When Ba3MgGeN4 (Pnna) is calculated with r²SCAN, the per-atom electron population of the occupied N(2p) states is 4.6 and the N 2p-band center vs. VBM (occupied states) is -1.59 eV. We ran r²SCAN on CsPd(SO4)2 (P-1) and found that its energy above the convex hull is 33 meV per atom, its cohesive energy is 4.13 eV per atom and its density is 3.78 g/cm^3. We ran r2SCAN+rVV10 on rhombohedral Yb2PI (No. 166) and found that its average atomic basin volume of ytterbium from Bader analysis is 17.2 Å³, its average atomic basin volume of phosphorus from Bader analysis is 32.6 Å³ and its average atomic basin volume of iodine from Bader analysis is 40.6 Å³. When monoclinic Y6BiP2S3 (No. 12) is calculated with r²SCAN, the Re εr at 633 nm wavelength is 3.6 and the ε″(633 nm) is 3.5. When monoclinic SrZrO3 (No. 12) is calculated with r²SCAN, the energy spacing of the two uppermost valence bands is 0.30 eV. When tetragonal Zr5MoZn4 (No. 123) is calculated with r²SCAN, the ΔHf is -0.3 eV per atom. When tetragonal Ta2Ru3Ge (No. 123) is calculated with r²SCAN, the cell volume per atom is 15 A^3/atom. When 2H-Ge0.5Si0.5 is calculated with HSE06, the calculated minimum direct band gap is 1.10 eV and the calculated band-gap energy (incl. SOC) is 0.91 eV. When Ge0.5Si0.5 (alloy, amorphous) is measured, the optical gap is 1.43 eV (film, hydrogenated a-Si,Ge:H, about 50 at.% Ge, magnetron sputtered, Tauc plot). When tetragonal SrBePF (No. 129) is calculated with r²SCAN, the band-gap shift per unit pressure is -11.5 meV/GPa, the calculated hydrostatic deformation potential of the gap (dE_g/dlnV) is 0.84 eV, the calculated dE_g^dir/d ln V is 0.84 eV and the hydrostatic bulk modulus is 73.3 GPa. We ran r2SCAN shifted to the HSE06 gap on rhombohedral La3EuHf4O14 (No. 166) and found that its absorption threshold for vertical transitions at α = 1 μm⁻¹ is 3.01 eV, its calculated absorption onset energy minus bandgap is 0.07 eV, its absorption threshold for vertical transitions at α = 10 μm⁻¹ is 7.71 eV, its optical absorption coefficient for vertical transitions at a wavelength of 589 nm is 0.00 per μm and its ideal solar conversion efficiency of a 0.5 micron thick PV cell without phonon-assisted absorption is 3.4 %. When Sn4P3 (R-3m) is calculated with r²SCAN, the ħω_p (intraband, unscreened) is 4.72 eV, the minimum principal-axis bare plasma energy ħω_p,min is 3.60 eV, the energy of the lowest-lying plasmon is 15.94 eV, the negative of the ratio of the real to the imaginary part of the permittivity at 633 nm is 0.23, the percentage of solar radiation absorbed by an opaque slab is 33 % and the daylight transmission at 10 nm thickness is 9 %. When orthorhombic La2CoIr (No. 38) is calculated with r²SCAN, the DOS at the Fermi level (SOC included) is 0.62 per eV per atom and the cohesion energy calculated with SO coupling is 5.02 eV per atom.